3R-MoS2 in R3m, Er on Mo's site by DD-RSH-CAM (remark: a charge may not be stable; this method missed its lab check) -> minimum stable charge state -3 e
Si-I, substitutional As impurity neighboring a substitutional Se impurity, charge 0, spin 1/2, about C3v symmetry, nucleus: Si with 4 Si at 2.36 Å, 4.46 Å from the atom with the most spin, mean of 3 alike by DD-PBE0 on HSE06 geometries (remark: probably depends on the cell's size) -> local spin population from Voronoi analysis 0.002 electrons
bare Pt(111), etch step CF4(g) → CF3 (on 1 Pt) + F (on 1 Pt) (CF4 breaking its C-F bond), 1.07 nm² cell by r²SCAN+rVV10 (remark: not checked against measurements; its electronic state is in doubt) -> E_ads of the reactant prior to reaction (more negative = stronger binding) -0.27 eV, ΔE_rxn (separated reactants → product) 0.11 eV
(0001)-oriented β-Si3N4 with surface concentrations of 6.0 × 10¹⁴ NH2/cm² and 6.0 × 10¹⁴ NH/cm², surface N atom (bonded to H and Si, and to Si of the adsorbate; donating an H bond to N; level with the adsorbate-free surface's top heavy atom) beside the adsorbed product of the step N-SiCl3* + N2H4 → N-SiCl2(NHNH2)* + HCl (earlier: SiCl4 binds at N-H and loses Cl as HCl), surface coverage 0.67 nm⁻² by r²SCAN+rVV10 (remark: the product may have lower forms) -> N–H bond length 1.03 angstrom, N–Si bond length 1.74 angstrom, N–Si bond length to the adsorbate 1.67 angstrom, H···A contact length of the donated hydrogen bond (A = N) 1.87 angstrom
CH3CHOH adsorbed on Ru(0001) precovered with 3.1 Me-amd per nm², 1.59 nm² cell, Me-amd: N,N'-dimethylacetamidinate by r²SCAN+rVV10//rev-vdW-DF2 (remark: the same calculation in rev-vdW-DF2 missed its lab check on clean surfaces) -> formation energy (gas-phase references: CH4, H2O, H2) 2.19 eV
amorphous In-Ga-Zn oxide (In:Ga:Zn = 1:1:4), O atom (bonded to 1 Ga and 2 Zn; 3.15 Å from the defect) at an O vacancy with one H 4.2 Å away (charge -1; as H on metal; the missing O was bonded to 1 In and 3 Zn; the metals nearest to the vacant site are Ga at 1.5 Å, In at 1.8 Å, Zn at 2.5 Å, Zn at 2.6 Å and Zn at 3.3 Å) by HSE06 on r²SCAN geometries (remark: such values missed their lab check; a learned potential made the glass; metals trap two of the electrons, and in HSE06 such forms are almost never as stable as charge +1) -> nuclear quadrupole coupling constant C_Q of ¹⁷O 5.04 MHz
wurtzite AlN in P63mc, S on N's site next to Zn on Al's site, charge +1, spin 1/2, about Cs symmetry, nucleus: S with 3 Al at 2.19 to 2.27 Å and 1 Zn at 2.23 Å, part of the defect, 3.22 Å from the atom with the most spin by DD-PBE0 on HSE06 geometries (remark: the isotropic part lacks core polarization) -> isotropic ³³S hyperfine constant 2.72 MHz, dipolar part T of the ³³S hyperfine tensor (A∥ = A_iso + 2T) 5.52 MHz
a-In-Zn-O (cation ratio In:Zn = 1:1), In atom (bonded to 5 O; 3.95 Å from the defect) at an O vacancy holding one H (charge +1; as H on metal; the missing O was bonded to 1 In and 3 Zn; nearest metals Zn at 2.0 Å, In at 2.2 Å, Zn at 2.3 Å, In at 3.0 Å and Zn at 3.1 Å) by DFT-r2SCAN (remark: such values missed their lab check, which had only other elements; a learned potential made the glass; includes a lasting rearrangement of the glass) -> ¹¹⁵In NMR quadrupolar coupling parameter C_Q 162 MHz, EFG asymmetry parameter η 0.85
interstitial O near the interface of Hf0.5Zr0.5O2/SiO2 on Si(001), SiO2 on the top face of Si(001), in the amorphous SiO2 0.9 Å from interface 1, 2-fold Si-coordinated at charge +1, 2-fold at charge -2 by TASK (remark: one site in one model; one charge is only metastable; its rebonding leaves an atom further out short of a bond; the defect moves or rebonds away from this site; not converged with the cell's size; the same calculation in HSE06 missed its lab check) -> thermodynamic transition level ε(+1/0) relative to the Si valence band maximum -0.15 eV
ZnO(10-10)-supported Zn_3 (clean surface, wurtzite phase), non-reacted adsorption configuration by DFT-PBEsol (remark: the same calculation in r2SCAN+rVV10 missed its lab check; the flat form isn't level) -> heaped or upright minus flat-lying energy difference 0.10 eV
titanium nitride Ti2N in P4_2/mnm, #136, He bound to the Ti vacancy, He coordinated by 3 N, vacancy formation energy included, He referenced to He gas and removed Ti to elemental Ti by r²SCAN+rVV10 on rescaled r²SCAN geometries (remark: not checked against measurements) -> E_sol (no ZPE) 5.17 eV, E_sol incl. r2SCAN ZPE 5.26 eV
bare bixbyite In2O3(111), etch step *In + *OH + HF(g) → *In-F + H2O(g) (HF turning OH into H2O; once the site has reacted with 1 HF), 1.78 nm² cell by transition-state theory on rev-vdW-DF2//r²SCAN+rVV10 (remark: not checked against measurements; the barrier may be largely the molecule's release from another site) -> log10 of the forward rate per vacant site (s⁻¹) from the gas at a reactant partial pressure of 1 Torr and 250 °C 2.4, log10 of the forward rate per vacant site (s⁻¹) from the gas at a reactant partial pressure of 1 Torr and 600 °C 3.1, log10(k/s⁻¹) for barrier crossing from the adsorbed state at 25 °C -5.3, log10(k/s⁻¹) for barrier crossing from the adsorbed state at 250 °C 3.1, log10(k/s⁻¹) for barrier crossing from the adsorbed state at 600 °C 7.7
Zn2SnO4 (P4122) with W on 12.5% of the Sn sites (1.5×10²¹ cm⁻³), periodic array of neutral dopants, at the undoped r2SCAN lattice by DFT-r2SCAN (remark: not checked against measurements; dopant states pin the Fermi level, so the carrier count is an estimate) -> change in the Fermi level's height above the CBM on including SOC (rigid bands of the undoped host filled with as many electrons) 0.000 eV
MgO in Fm-3m, B on Mg's site next to Li on Mg's site, charge +1, spin 1/2, about Cs symmetry, nucleus: B with 3 O at 1.39 to 1.42 Å, 2 Mg at 2.41 Å and 1 Li at 2.44 Å, part of the defect, 2.79 Å from the atom with the most spin by DD-PBE0 on HSE06 geometries (remark: HSE06, which gave the structure, may spread the hole too far) -> isotropic hyperfine parameter a for ¹¹B -0.16 MHz, ¹¹B anisotropic hyperfine constant b (A∥ = a + 2b) 0.99 MHz, ¹¹B quadrupolar coupling constant CQ 3.56 MHz, local spin population from Voronoi analysis -0.002 electrons
single platinum adatom on a bare InAs(110) surface by r²SCAN+rVV10 (remark: probably depends on the cell's size) -> shortest interatomic distance to As at the top of the lowest hopping barrier 2.49 angstrom, adatom z coordinate at the saddle point of the easiest hop, with the clean surface's topmost atom at z = 0 -0.49 angstrom, Bader charge at the transition state for the most favourable hop -0.58 e, abs(μ_spin) on the adatom (Hirshfeld, easiest-hop saddle) 0.00 Bohr magnetons
FE PbTiO3 (tetragonal, P4mm, (001) orientation) between the Ru-terminated faces of two RuAl(001) electrodes shorted together, 16 cation planes thick, TiO2 bottom and PbO top terminations, RuAl electrodes in the CsCl structure coherently strained to the film, atomically sharp monodomain model, upward polarization (toward the top interface) by TASK on r²SCAN+rVV10 geometries (remark: not checked against measurements; the electrode is strained by up to 8.0%) -> out-of-plane electric field Ez inside the film (negative if antiparallel to P) -1.1 MV/cm
unmodified palladium (111), ordered monolayer of the carboxylic acid C5H10O2 (R-COOH → RCOO* + ½ H2, R = butyl), surface density 4.36 molecules per nm², 2 in each cell by rev-vdW-DF2 (remark: this kind of calculation missed its lab check; r2SCAN+rVV10's magnetism here may be an artefact; such tilts were far too large) -> average inclination of the tails to the substrate normal 54.5 degrees
gaseous GeCl(OEt), name: chloro(ethoxo)germanium by binary-encounter-Bethe (BEB) theory on G0W0 levels//ωB97X-D3(BJ) (remark: not checked against measurements) -> total electron-impact ionization cross section at 100 eV 14.0 Å², total electron-impact ionization cross section at 200 eV 10.9 Å², total electron-impact ionization cross section at 500 eV 6.35 Å², total electron-impact ionization cross section at 1000 eV 3.83 Å²
HfF4(100) with one added HfF4 unit, ligand transfer F* + HCl → Cl* + HF, which hands Cl to the added Hf atom (originally bonded to 6 F), lateral cell area of 1.52 nm² by r²SCAN+rVV10 (remark: not checked against measurements) -> energy of the most strongly bound state found relative to the separated reactants -0.75 eV, energy of the separated products relative to the most strongly bound state found 1.01 eV
hydrogenated a-SiCN containing 21 atom % H (Si46N32C26H28 supercell), reaction Si-H + H2 → Si-H + H2 of one molecule with one Si-H bond, at one 1.49 Å bond picked as typical, with the attacked Si bonded to 1 H, 1 N and 2 C, and the leaving H to 1 Si, with the molecule beside it, before it reacts by r²SCAN+rVV10 (remark: the glass is a bond-switching model) -> Bader charge on Si at the site of attack 2.80 e, net atomic charge of the leaving H from Bader analysis -0.67 e, net Bader charge on the reacting molecule's attacking H 0.04 e, atoms-in-molecules (AIM) net charge of the transferred hydrogen -0.06 e
the reaction OH* → H* + O* on Al-terminated D023-ZrAl3(110) by rev-vdW-DF2 (remark: this method missed its lab check) -> activation barrier relative to the adsorbed reactant 0.93 eV
4H-SiC, interstitial Ru, 4H polytype, charge -1, spin 1/2, about C1 symmetry, nucleus: Ru with 4 C at 2.00 to 2.17 Å and 6 Si at 2.16 to 2.48 Å, part of the defect and with the most spin by PBEsol on HSE06 geometries -> local spin population from Voronoi analysis 0.271 electrons
a Ga vacancy with added 3 H near the interface of amorphous Al2O3 on amorphous InGaZnO4, 2.2 Å into the amorphous InGaZnO4 from interface 1 by DFT-HSE06 (remark: one site in one model; this method missed its lab check) -> isotropic O-17 hyperfine coupling constant of the atom with the largest spin density, charge state +3 -51.7 MHz
beryllium segregated at the Cu(111)∥Ru(0001) coincidence interface, area per solute 0.72 nm², surface cell ratio 13:12, relative rotation 16.1°, residual Ru strain -2.7% / -2.7% by DFT-PBEsol (remark: the same calculation in r2SCAN missed its lab check; an idealized interface, with no sites tried inside the Ru; the conductor would break within itself first) -> Δ(2γ_int) per solute atom in the Rice-Wang model, solute on the Cu fracture surface (negative = embrittling) 0.27 eV
the reaction Ir(CH2CHCH2)2* + O* → Ir(CH2CHCH2)(CH2CHCH)* + OH* on Ir(111) by harmonic transition-state theory on optB88-vdW//rev-vdW-DF2 (remark: the same calculation in rev-vdW-DF2 missed its lab check on barriers) -> log₁₀(k1/s⁻¹), forward step, per site with θ = 1 for each adsorbed reactant, T = 200 °C 1.6, log₁₀(k1/s⁻¹), forward step, per site with θ = 1 for each adsorbed reactant, T = 300 °C 3.5, log₁₀(k1/s⁻¹), forward step, per site with θ = 1 for each adsorbed reactant, T = 400 °C 4.9, log10 of the reverse rate constant in s⁻¹ at 300 °C, per site at unit coverages 3.1
molybdenum silicide MoSi2 in I4/mmm, #139, P bound to the Si vacancy, P coordinated by 5 Mo and 9 Si by DFT-r2SCAN (remark: rough, from a coarse k-mesh) -> trace of the relaxation volume tensor -0.7 Å3
ZnEt2 adsorbed on GaN(10-10), with one OH on each top Ga and one H on each top N, coverage 1.01 per nm², intact by r²SCAN+rVV10 (remark: not checked against measurements) -> adsorbate binding energy Eb (more negative = stronger binding) -1.02 eV
hexagonal La2O3 in P-3m1, Y on La's site next to interstitial H, charge -1, Cs symmetry, local vibrational mode: the highest of 4 by RPBE at r²SCAN's lattice -> harmonic frequency calculated in the 70-atom host supercell with one k-point 986 cm⁻¹
bare Rh(111), O atom (bonded to H and Si, and to Rh of the surface) of intact adsorbed SiMe3(OH), coverage 1.01 per nm² by r²SCAN on r²SCAN+rVV10 geometries -> Q_Bader of O (ground state) -1.42 e, Bader charge on O in the core-hole state, including the charge of the hole -0.97 e, Bader electrons gained by the adsorbate upon core-hole creation (overestimates the charge transfer) 0.41
Ga vacancy near the HfO2/GaN(0001) interface, 1.6 Å into the GaN from interface 2 (N-face (000-1) GaN against HfO2), site bonded to 4 N by DFT-HSE06 (remark: one site in one model; one charge is only metastable; includes a wider rearrangement of the stack; not converged with the cell's size; this method missed its lab check) -> Et − Ev (-1/-2), GaN 3.42 eV, Ec − E(-1/-2), GaN -0.21 eV, ε(-1/-2) − E_VBM, a-HfO2 4.09 eV, Ec − E(-1/-2), amorphous HfO2 1.46 eV
amorphous InGaZnO4 with 6.9 OH per nm², C atom (in C11H24N3Zr; bonded to H, 2 C and Zr; one of 5 alike) of reacted ZrCp(NMe2)3 (turned into C11H24N3Zr (with H from the slab, on Ga and O)), coverage 0.86 per nm² by PBEsol ΔSCF on r²SCAN+rVV10 geometries (remark: not checked against measurements; one small patch, and a learned potential made the glass; the surface is metastable, as it has a lower form; other products may be lower) -> ΔBE(C 1s) vs. gas-phase ZrCp(NMe2)3 C bonded to H, 2 C and Zr -0.10 eV
α-quartz SiO2 in P3_221, #154, Si-site Ge neighboring O-site S, charge +1, spin 1/2, about C1 symmetry, nucleus: O with 1 Si at 1.63 Å and 1 Ge at 1.72 Å, 3.0 Å from the atom with the most spin by r²SCAN on HSE06 geometries -> ¹⁷O NQCC -6.27 MHz, local spin population from Voronoi analysis 0.033 electrons